Calculated properties

Ba2CrVS6 (P-3m1), on the lattice of Ba2TiVS6 by DFT-PBEsol -> density of states within about 0.2 eV of the Fermi energy 0.382 states/eV per atom, DOS spin polarization near EF 54.17 %, maximum spin magnetic moment on a single atom 2.054 Bohr magnetons
ordered Sn0.3Si0.2Ge0.5 (#160), under uniaxial strain of +1.6% in the [0001] direction by DFT-PBE -> density of states within about 0.2 eV of the Fermi energy 0.075 states/eV per atom, strain-induced change in total energy 2.107 meV per atom, uniaxial stress σ (positive in tension) 1.577 GPa
Ni2PdIn3 (Cmmm), +2% biaxial strain in the (001) plane by BLYP -> density of states within about 0.2 eV of the Fermi energy 0.542 states/eV per atom
Ni-Co-Cu-In compound NiCoCu2In2 (#187) by DFT-PBE -> density of states within about 0.2 eV of the Fermi energy 0.707 states/eV per atom, DOS spin polarization near EF -26.33 %, maximum spin magnetic moment on a single atom 0.654 Bohr magnetons
copper selenide CuSe (#129), under uniaxial strain of -1.5% in the [100] direction by DFT (LDA) -> density of states within about 0.2 eV of the Fermi energy 0.664 states/eV per atom, mean carrier speed at the Fermi energy 4.829 10⁵ m/s
lead titanium sulfide PbTiS3 (#221), under an applied pressure of 1.5 GPa by DFT-PBEsol -> density of states within about 0.2 eV of the Fermi energy 0.320 states/eV per atom
HfMoN2 (P-3m1) by DFT (r2SCAN) -> density of states within about 0.2 eV of the Fermi energy 0.301 states/eV per atom
NiC3P4 (I-42m), at 4 GPa by DFT (LDA) (remark: doubtful) -> density of states within about 0.2 eV of the Fermi energy 0.032 states/eV per atom